ordered BeCdS0.5Te1.5 [P-4m2, No. 115]; MACE-MPA-0 (machine-learned potential) (remark: without LO-TO splitting); highest zone-center phonon 458 cm⁻¹
WGe2 (tungsten digermanide) [I4/mmm, No. 139], (001) plane strained biaxially by +2%; hybrid DFT (HSE06) (remark: without LO-TO splitting); highest zone-center phonon 282 cm⁻¹
AgAuCdSiS4 [I-4, No. 82]; MACE-MPA-0 (machine-learned potential); volume 22.7 Å³ per atom
Li3SbSe4 [I-42m, No. 121]; DFT (r2SCAN); density 3.756 g/cm³; mean distance to the nearest neighbour 2.522 Å; lattice constant a 5.972 Å; lattice constant c 11.37 Å; mean distance from the Li site to its 4 nearest neighbours 2.562 Å
AuPd2Zn [I4/mmm, No. 139]; PET-OMAD-S (machine-learned potential); shear modulus (Hill average) 43.17 GPa; Young's modulus (Hill average) 119.3 GPa; elastic constant C11 203.2 GPa; elastic constant C12 134.3 GPa; elastic constant C13 160.5 GPa; elastic constant C33 201.5 GPa
ordered PbSnSeS0.5Te0.5 [Cm, No. 8], (001) plane strained biaxially by +3%; PET-OMat-S (machine-learned potential); energy relative to the unstrained cell 7.773 meV/atom; mean in-plane stress, positive in tension 1.334 GPa
Cd3SSeTe [Imm2, No. 44]; DFT (PBEsol); volume 28.8 Å³ per atom
LuHfN [P-6m2, No. 187]; DFT (r2SCAN); formation energy -1.25 eV per atom